First-principles data

| Compound | Space group | Functional | Calculated bandgap energy [eV] |
|---|---|---|---|
| In3Ti2Hf3 | No. 71 | HSE06 | 0.00 |